Calculations on acac-covered Ir(100) (1.19 nm² cell, acac: acetylacetonate) with rev-vdW-DF2 yield a work function (0.8 per nm²) of 5.11 eV, a mean Bader charge per adsorbate (0.8 per nm²) of -0.69 e, a work function (1.7 per nm²) of 4.67 eV, a mean Bader charge per adsorbate (1.7 per nm²) of -0.73 e, a work function (2.5 per nm²) of 3.72 eV and a mean Bader charge per adsorbate (2.5 per nm²) of -0.75 e.